{"formula": "amorphous SiO₂ after drying, with 1.4 free OH/nm² and exposed, strained Si centers", "case": "surface O atom (bonded to Si, and to C of the adsorbate; 0.2 Å below the adsorbate-free surface's top heavy atom) beside reacted butanal (inserted into a surface Si-O bond), 0.69 nm⁻² coverage", "xc": "r²SCAN+rVV10", "remark": "one small patch, and a learned potential made the glass; the surface is metastable, as it has a lower form; other products may be lower", "d(O–Si) [Å]": 1.61, "interatomic distance of the O-C bond (substrate to adsorbate) [Å]": 1.41}